Calculated properties

AMSET (on r2SCAN's bands) predicts that GaMgAgSe3 (Cm) has a mobility of electrons in the cell of 358.1 cm²/(V s) and a mobility of holes in the cell of 25.7 cm²/(V s).

r2SCAN+rVV10 predicts that the (101) surface of Ga2SbP (I-42d) has a surface energy of 1.0 J/m².

AFQMC on cohesion (against r2SCAN) predicts that CaAs2 (Pna21) has a correction by AFQMC to the cohesive energy of -0.13 eV per atom.

r²SCAN gives CrTmB4 (Pbam) a density of 7.65 g/cm³, an energy above competing phases of -132 meV/atom and a states at Fermi level of 0.04 per eV per atom.